Simulation summary

| compound | space group | system | theory | remark | result |
|---|---|---|---|---|---|
| isolated neutral Tc–La atom pair | - | lowest-energy state found, separate α and β spatial orbitals | scalar-relativistic r2SCAN | - | net number of unpaired spins (1 Å apart) 0.00; net number of unpaired spins (1.1 Å apart) 0.00; net number of unpaired spins (1.2 Å apart) 0.00; net number of unpaired spins (1.3 Å apart) 0.00; net number of unpaired spins (1.4 Å apart) 0.00; net number of unpaired spins (1.5 Å apart) 0.00 |
| bare Mo(110) surface | - | reaction MoO2Cl2 → MoO2Cl* + Cl* at a full inhibitor layer of trimethoxy(phenyl)silane (bound by SiPh(OMe)3 → SiC9H13O3* + ½ H2; 1.3 per nm²), 10 Pa gas pressure, 1.54 nm² cell | transition-state theory on rev-vdW-DF2//r2SCAN+rVV10 | not checked against measurements; an unconfirmed saddle; with estimated vibrations | Arrhenius activation energy of the reaction from the adsorbed state (400 °C) 0.29 eV; log10 of the rate constant of the reaction from the adsorbed state in s⁻¹ (400 °C) 11.0; log10 of the reverse rate constant in s⁻¹ (400 °C) 8.2; log10 of the forward rate per site in s⁻¹, ignoring the reverse reaction (400 °C) 4.2 |
| the gas-phase reaction TaCl5 + H2 → TaHCl4 + HCl | - | - | CCSD(T)//PBE0-D3(BJ) | not checked against measurements | activation enthalpy at 298 K (one step, from separated reactants) 119.9 kJ/mol |
| wurtzite gallium nitride | - | interstitial N (Nᵢ), charge +1, spin 1, about Cs symmetry, nucleus: N with 1 N at 1.26 Å and 2 Ga at 1.96 Å, part of the defect and with the most spin, mean of 2 alike | r2SCAN on HSE06 geometries | in a test radical the isotropic part was over 25% off the all-electron value | isotropic ¹⁴N hyperfine coupling a 23.3 MHz; axial ¹⁴N hyperfine coupling b (A∥ = a + 2b) 12.6 MHz |
| hcp-Ru STGB (101̄1)[12̄10] with Cu solute | - | one Ru atom replaced by solute per 0.66 nm² of GB, 2.3 Å from the boundary plane | r2SCAN | this method missed its lab check | segregation energy from a substitutional site in bulk Ru (negative if bound) -0.19 eV |
| an isolated pair of neutral As and Ta atoms | - | lowest electronic state found, head-on collision, by centre-of-mass energy | scalar-relativistic CCSD(T) | not checked against measurements; lacks spin-orbit coupling, which matters here | distance of closest approach (at 1 eV) 1.803 Å; distance of closest approach (at 3 eV) 1.741 Å; distance of closest approach (at 10 eV) 1.607 Å; distance of closest approach (at 30 eV) 1.404 Å; distance of closest approach (at 100 eV) 1.136 Å |
| gaseous S(O)H2 | - | name: dihydridooxosulfur | PBE0-D3(BJ)//ωB97X-D3(BJ) | not checked against measurements | adiabatic ionization energy 9.92 eV; adiabatic electron affinity (the anion is in loosely held pieces) 0.82 eV; anion vertical detachment energy (the anion is in loosely held pieces) 3.05 eV |
| Ir(111) with a quarter monolayer of O adsorbed at fcc hollows in a (2×2) pattern | - | Br atom (bonded to H, and to Ir of the surface; donating an H bond to O) of intact adsorbed HBr, areal coverage of 0.98 per square nanometer | r2SCAN ΔSCF on r2SCAN+rVV10 geometries | not checked against measurements; at best metastable, as a reacted form is lower | core-level Br 3d5/2 binding-energy shift (relative to Br bonded to H in gaseous HBr, after adding the adsorbate-free surface's work function) -1.42 eV; initial-state part of the Br 3d5/2 shift (relative to Br bonded to H in gaseous HBr, after adding the adsorbate-free surface's work function) 1.92 eV; final-state (screening) part of the Br 3d5/2 shift (relative to Br bonded to H in gaseous HBr, after adding the adsorbate-free surface's work function) -3.34 eV |
| pristine Cu(111) | - | C atom (bonded to H and 2 C, and to Cu of the surface) of intact adsorbed hexafluoroacetylacetone (enol), areal coverage of 1.14 per square nanometer | RPBE ΔSCF on r2SCAN+rVV10 geometries | its lab check passed, but had no case like this | core-level C 1s binding energy (from the Fermi level, calibrated to one measured line) 284.21 eV |
| Y₄Co₃Ga₁₆ | P4/mmm | r²SCAN geometry | PBEsol | - | ballistic conductance per area (across the (001) plane) 0.107 ×10¹⁵ S/m²; ballistic conductance per area (across the (100) plane) 0.232 ×10¹⁵ S/m²; ballistic conductance per area (across the (110) plane) 0.224 ×10¹⁵ S/m²; ballistic conductance per area (across the (101) plane) 0.214 ×10¹⁵ S/m²; ballistic conductance per area (across the (111) plane) 0.213 ×10¹⁵ S/m² |
| Al₂O₃ (amorphous) | - | reaction Al-O + H2S → Al-SH + H-O of one molecule with one Al-O bond, single typical site: bond length 1.82 Å, Al under attack with 5 O neighbors, departing O with 3 Al neighbors and angles to the bond of 118° and 132° | r2SCAN+rVV10 | not checked against measurements; a learned potential made the glass; other bonds change too; the search is unsure in glasses with a metal; includes a lasting rearrangement of the glass | energy of the molecule beside the bond before it reacts (relative to the free gas and the empty glass) 4.24 eV |
| amorphous Ga-Zn oxide (Ga:Zn = 1:2) | - | Ga atom (neighbours O at 1.80, 1.82 and 1.87 Å; H at 1.69 Å; nearest metal Zn at 3.08 Å; 1.69 Å from the defect) at an O vacancy holding two H (charge +2; as one H on metal and a hydroxyl; the missing O was bonded to 2 Ga and 1 Zn; nearest metals Ga at 1.8 Å, Ga at 1.9 Å, Zn at 2.3 Å, Zn at 2.7 Å and Zn at 3.6 Å) | r2SCAN ΔSCF | not checked against measurements; a learned potential made the glass; without the cell's charged background, about 0.2 eV higher per unit of positive charge | core-level Ga 2p binding-energy shift (relative to its element's mean in the defect-free film) 0.94 eV |
| N on O's site in amorphous In-Ga-Zn oxide (In:Ga:Zn = 1:1:4) | - | at an O site originally bonded to Ga at 1.82 Å, Zn at 1.90 Å, Zn at 1.94 Å | HSE06 (relaxed in HSE06) | a learned potential made the glass; not checked against measurements, and a related check on crystals missed; the RPA puts such levels lower in energy; one site in one model | transition level below conduction band (+1/-1) 0.73 eV |
| the gas-phase reaction Ag(hfac)(N2) → Ag(hfac) + N2 | - | hfac: hexafluoroacetylacetonato | ωB97M(2)//PBE0-D3(BJ) | not checked against measurements | bond dissociation enthalpy at 298 K 39.8 kJ/mol |
| P42/nmc-phase Hf₀.₅Zr₀.₅O₂ with 6.25% Y and 3.12% Ce cation substitution, compensated by vacancies on 1.56% of the O sites | - | fully relaxed Zr₁₅Hf₁₄Y₂CeO₆₃ supercell, one special quasi-random structure | LDA | the same calculation in r2SCAN+rVV10 missed its lab check | energy relative to the polar Pca21 phase -3.7 meV per formula unit |
| intermediate in the aqueous cleavage of the Si-O bond of Si(OH)3-OSiH3 (a cluster model of SiO2) by acid hydrolysis with H3O⁺ | - | 2 further explicit waters, etchant at 1 mol/L, associative path; at this point: adduct | B3LYP-D4/C-PCM | - | Si-O distance (bond to the leaving group) 1.883 Å |